Formula	Symmetry	Theory	Volume [Å³/atom]
In2Te	R-3m	SOGGA	28.7
Ag2CdGeCl6	R3	GGA-PBEsol	23.4